First-principles data

| Formula | Space group | System | Method | Remark | Result | experiment |
|---|---|---|---|---|---|---|
| SiSn | P4$_3$22 | - | hybrid DFT (HSE06) | - | calculated minimum direct energy gap 0.520 eV | - |
| Zr$_2$TiPdTe$_8$ | - | neutral Ti on the Zr site ($\mathrm{Ti_{Zr}}$) (site 2 of 2) in a sheet, 36-atom cell | hybrid DFT (HSE06) | - | calculated HOMO-LUMO energy gap ΔE$_{HL}$ 0.000 eV | - |
| Mg$_3$HfTi$_2$N$_6$ | C2/m | (010) facet, 9.2 Å film | DFT (r2SCAN) | - | EA 3.19 eV | - |
| Ga$_2$Se$_3$ | I4$_1$md | - | CAM-B3LYP | - | calculated width of the largest electronic gap close to E$_F$ 5.450 eV; calculated HOMO-LUMO energy gap ΔE$_{HL}$ 5.450 eV | Ga2Se3 (β, Cc): band gap 1.96 eV (300 K, indirect, electroabsorption) |
| RaAg2SiSe4 | I222 | - | hybrid DFT (HSE06) | - | calculated minimum direct energy gap 1.769 eV | - |
| ThSe$_2$Cl$_2$ | C2/m | - | HSE12 | - | calculated band gap 2.24 eV | - |
| Hf$_4$S$_2$Se$_5$Te | Pm | Br incorporated on the Se sublattice ($\mathrm{Br_{Se}}$) (site 5 of 5), 1 in 10 | MS0 | doubtful | net spin magnetic moment per cell 0.055 μB; maximum local spin moment 0.014 μB | - |
| La2ScZn | P4mm | (110) surface, 5.0 Å film | DFT (LDA) | doubtful: it includes the strain energy of another functional's geometry | E$_{surf}$ 0.99 J/m² | - |
| In4Al2P5Sb | P1 | Sn substituting for P (site 4 of 5), 1 in 10 | DFT (LDA) | doubtful: the moment doesn't fit the electron count, so bands are partly filled on this k-mesh | net spin magnetic moment per cell 0.548 μB; maximum local spin moment 0.213 μB | - |
| AgSn$_2$Bi | P2$_1$/m | (010) facet, 13.0 Å film | TASK | - | WF 4.09 eV | - |
| Mo$_2$ReSSe$_5$ | Cm | isolated sheet, 2 layers | rVV10 | doubtful | WF 4.22 eV | - |
| Mg2C3 | C2/m | Sb substituting for Mg, 1 in 24 | hybrid DFT (HSE06) | doubtful: it includes the strain energy of another functional's geometry | substitutional energy 4.88 eV | - |
| Sc3TiFe8 | R3m | neutral Fe vacancy (site 4 of 4), 36-atom cell | r2SCAN+rVV10 | doubtful | average DOS within approximately ±0.4 eV of the Fermi level 0.569 states/eV per atom; spin polarization ratio near the Fermi energy -32.45 %; net spin magnetic moment per cell 39.45 μB; maximum local spin moment 2.648 μB | - |
| Ga$_2$AlPAs$_2$ | Imm2 | (010) facet, 5.9 Å film | HSE06@PBE | - | EA 4.70 eV | - |
| NiSiSe | Pca2$_1$ | - | PET-OMat-S (machine-learned potential) | - | V/N 15.5 Å³/atom | - |
| ZrPtSi | P$\bar{6}$2m | (10$\bar{1}$0) facet, 9.5 Å film | N12 | - | WF 4.21 eV | - |